Simulation summary

Compound; Case; Functional; Remark; Bond length Cl-Ti [Å]; Bond length Cl-Al (to the surface) [Å]; Height above the adsorbate-free surface's top heavy atom [Å]
AlN(0001) with a 3:4 ratio of adsorbed F to top-layer Al; "Cl atom (bonded to Ti, and to Al of the surface; one of 2 alike) of intact adsorbed TiCl4, coverage 1.00 × 10¹⁴ cm⁻²"; r2SCAN+rVV10; "the slab has an unscreened polarization field; a bond of the surface opens"; 2.55; 2.29; 0.6